Relaxed structures from a DFT study of Cl on Se's site next to Li on Zn's site in ZnSe (F-43m)

They can include metastable forms, forms that only their symmetry keeps from distorting, and reference structures, such as a clean host or a free molecule. Many lattices were held, and may come from another functional. Learned potentials proposed many of the starting structures, and made any amorphous part.

A supercell with the defect (1 Cl, 1 Li, 31 Se and 31 Zn atoms), relaxed in HSE06:
64
Lattice="0 11.333 0 -11.333 0 0 0 0 11.333" pbc="T T T"
Li -0.031 5.635 0.032
Zn -5.693 5.662 0.005
Zn -8.532 8.47 0.031
Zn -5.673 11.326 0.003
Zn -0.005 11.308 0.005
Se -9.913 1.427 1.392
Se -4.25 1.416 1.436
Se -7.097 4.25 1.417
Se -9.933 7.066 1.415
Se -4.239 7.086 1.392
Se -7.083 9.916 1.416
Se -1.416 9.903 1.416
Cl -1.482 4.183 1.483
Zn -5.695 2.839 2.827
Zn -8.504 5.719 2.808
Zn -11.281 8.495 2.808
Zn -5.67 8.497 2.831
Zn -8.502 11.329 2.831
Zn -2.827 11.305 2.827
Zn -11.247 2.743 2.923
Zn -2.924 5.753 2.924
Se -7.084 1.417 4.249
Se -9.914 4.275 4.238
Se -1.392 7.086 4.239
Se -4.249 9.915 4.249
Se -1.436 1.416 4.25
Se -4.251 4.23 4.251
Se -7.072 7.085 4.258
Se -9.914 9.927 4.257
Zn -8.502 2.836 5.668
Zn -2.827 2.839 5.694
Zn -5.673 5.664 5.674
Zn -0.005 5.661 5.692
Zn -8.507 8.493 5.675
Zn -2.83 8.497 5.669
Zn -5.672 11.327 5.672
Zn -0.003 11.326 5.674
Se -9.914 1.411 7.071
Se -4.249 1.417 7.084
Se -1.417 4.25 7.097
Se -7.083 4.251 7.083
Se -9.918 7.082 7.092
Se -4.256 7.086 7.072
Se -7.084 9.916 7.084
Se -1.416 9.917 7.083
Zn -5.668 2.836 8.502
Zn -11.281 2.858 8.504
Zn -8.531 5.634 8.531
Zn -2.807 5.719 8.504
Zn -5.674 8.493 8.506
Zn -0.032 8.47 8.532
Zn -8.504 11.328 8.505
Zn -2.831 11.33 8.502
Se -7.07 1.411 9.914
Se -1.392 1.428 9.913
Se -9.934 4.25 9.934
Se -4.239 4.275 9.913
Se -7.092 7.083 9.917
Se -1.415 7.066 9.934
Se -9.916 9.912 9.916
Se -4.257 9.927 9.914
Zn -2.924 2.743 11.246
Zn -8.504 2.858 11.281
Zn -2.808 8.495 11.281

A supercell with the defect (1 Cl, 1 Li, 31 Se and 31 Zn atoms), relaxed in PBEsol:
64
Lattice="0 11.333 0 -11.333 0 0 0 0 11.333" pbc="T T T"
Zn -5.685 5.666 0
Zn -8.531 8.469 0.032
Zn 0 11.315 0.001
Li -0.102 5.564 0.102
Se -9.905 1.432 1.387
Se -4.262 1.404 1.438
Se -7.093 4.257 1.409
Se -9.933 7.067 1.415
Se -4.235 7.094 1.387
Se -7.083 9.917 1.413
Se -1.409 9.907 1.409
Cl -1.525 4.141 1.525
Zn -8.499 0.001 2.827
Zn -5.697 2.842 2.824
Zn -8.497 5.726 2.805
Zn -11.274 8.502 2.805
Zn -5.666 8.501 2.827
Zn -2.823 11.302 2.825
Zn -11.238 2.724 2.943
Zn -2.944 5.763 2.944
Se -7.083 1.419 4.248
Se -9.905 4.28 4.235
Se -1.387 7.094 4.235
Se -4.247 9.917 4.248
Se -1.436 1.404 4.263
Se -4.262 4.229 4.262
Se -7.069 7.093 4.254
Se -9.907 9.931 4.254
Zn -8.499 2.839 5.666
Zn -2.824 2.842 5.698
Zn -5.679 5.672 5.678
Zn 0 5.666 5.685
Zn -8.504 8.496 5.673
Zn -2.828 8.5 5.667
Zn -11.327 11.321 5.679
Zn -5.67 11.329 5.671
Se -9.907 1.412 7.07
Se -4.248 1.419 7.083
Se -7.083 4.254 7.083
Se -1.409 4.258 7.093
Se -9.915 7.085 7.088
Se -4.255 7.092 7.069
Se -7.082 9.917 7.082
Se -1.413 9.916 7.083
Zn -2.828 0 8.499
Zn -5.667 2.839 8.499
Zn -11.274 2.861 8.498
Zn -8.531 5.635 8.53
Zn -2.806 5.726 8.498
Zn -5.674 8.495 8.504
Zn -0.031 8.469 8.531
Zn -8.503 11.326 8.505
Se -7.069 1.413 9.908
Se -1.387 1.431 9.905
Se -9.933 4.252 9.932
Se -4.236 4.279 9.905
Se -7.089 7.084 9.915
Se -1.415 7.067 9.933
Se -9.915 9.911 9.915
Se -4.254 9.93 9.907
Zn -2.944 2.723 11.237
Zn -8.497 2.862 11.274
Zn -2.805 8.502 11.274
Zn -5.678 11.321 11.328

A supercell with the defect (1 Cl, 1 Li, 31 Se and 31 Zn atoms), relaxed in RPBE:
64
Lattice="0 11.333 0 -11.333 0 0 0 0 11.333" pbc="T T T"
Zn -5.686 5.664 0.003
Zn -8.542 8.458 0.029
Zn -5.68 11.32 0.001
Zn -0.002 11.313 0.002
Li -0.123 5.544 0.122
Se -9.904 1.434 1.381
Se -4.256 1.41 1.437
Se -7.095 4.256 1.41
Se -9.962 7.037 1.383
Se -4.233 7.095 1.382
Se -7.092 9.907 1.41
Se -1.41 9.904 1.41
Cl -1.504 4.162 1.505
Zn -8.501 0.002 2.824
Zn -5.697 2.843 2.824
Zn -8.505 5.733 2.794
Zn -11.266 8.494 2.793
Zn -5.665 8.499 2.824
Zn -2.824 11.302 2.824
Zn -11.234 2.731 2.936
Zn -2.937 5.766 2.937
Se -7.084 1.419 4.248
Se -9.904 4.286 4.233
Se -7.07 7.09 4.25
Se -1.381 7.096 4.233
Se -4.248 9.916 4.248
Se -1.437 1.41 4.257
Se -4.257 4.23 4.257
Se -9.91 9.929 4.25
Zn -8.501 2.843 5.665
Zn -2.824 2.842 5.698
Zn -5.681 5.665 5.68
Zn -0.002 5.665 5.687
Zn -8.503 8.496 5.671
Zn -2.825 8.499 5.665
Zn -5.671 11.329 5.671
Zn -0.001 11.319 5.68
Se -9.91 1.416 7.07
Se -4.248 1.419 7.084
Se -7.093 4.257 7.093
Se -1.41 4.256 7.095
Se -9.914 7.086 7.087
Se -4.251 7.09 7.07
Se -7.083 9.917 7.083
Se -1.41 9.907 7.092
Zn -2.824 0.001 8.5
Zn -5.665 2.842 8.501
Zn -11.266 2.873 8.506
Zn -8.542 5.638 8.543
Zn -2.794 5.733 8.504
Zn -5.67 8.496 8.504
Zn -0.029 8.457 8.542
Zn -8.504 11.329 8.504
Se -7.07 1.416 9.91
Se -1.381 1.434 9.904
Se -4.232 4.285 9.904
Se -7.086 7.085 9.915
Se -9.914 9.912 9.914
Se -4.25 9.93 9.91
Se -9.962 4.284 9.963
Se -1.384 7.037 9.962
Zn -2.936 2.73 11.233
Zn -8.505 2.873 11.266
Zn -2.794 8.494 11.266

A supercell with the defect (1 Cl, 1 Li, 31 Se and 31 Zn atoms), relaxed in r2SCAN:
64
Lattice="0 11.333 0 -11.333 0 0 0 0 11.333" pbc="T T T"
Zn -5.685 5.666 0
Zn -8.533 8.466 0.031
Zn 0 11.314 0
Li -0.096 5.571 0.095
Se -9.908 1.43 1.392
Se -4.254 1.412 1.434
Se -7.088 4.255 1.412
Se -9.935 7.065 1.414
Se -4.236 7.091 1.392
Se -7.083 9.917 1.412
Se -1.412 9.911 1.412
Cl -1.512 4.153 1.513
Zn -5.695 2.84 2.827
Zn -8.502 5.72 2.802
Zn -11.279 8.498 2.802
Zn -5.671 8.5 2.83
Zn -8.499 11.329 2.83
Zn -2.827 11.305 2.827
Zn -11.237 2.731 2.936
Zn -2.937 5.764 2.938
Se -7.083 1.419 4.247
Se -9.908 4.275 4.236
Se -1.392 7.092 4.237
Se -4.247 9.916 4.247
Se -1.433 1.412 4.254
Se -4.255 4.233 4.255
Se -7.072 7.088 4.253
Se -9.912 9.928 4.253
Zn -8.499 2.836 5.67
Zn -2.827 2.839 5.694
Zn -5.675 5.67 5.675
Zn 0 5.667 5.686
Zn -8.503 8.497 5.672
Zn -2.83 8.5 5.671
Zn -11.33 11.325 5.675
Zn -5.669 11.33 5.669
Se -9.912 1.413 7.072
Se -4.247 1.419 7.083
Se -7.083 4.255 7.083
Se -1.412 4.255 7.088
Se -9.914 7.085 7.088
Se -4.253 7.087 7.072
Se -7.081 9.919 7.081
Se -1.412 9.917 7.083
Zn -5.67 2.837 8.499
Zn -11.279 2.865 8.502
Zn -8.533 5.636 8.533
Zn -2.802 5.72 8.502
Zn -5.672 8.496 8.503
Zn -0.03 8.466 8.533
Zn -8.503 11.328 8.503
Zn -2.83 11.329 8.499
Se -7.072 1.414 9.912
Se -1.392 1.43 9.908
Se -9.935 4.253 9.935
Se -4.236 4.275 9.908
Se -7.088 7.085 9.914
Se -1.413 7.065 9.935
Se -9.914 9.912 9.914
Se -4.253 9.927 9.912
Zn -2.937 2.73 11.236
Zn -8.502 2.865 11.279
Zn -2.802 8.498 11.28
Zn -5.675 11.325 11.33
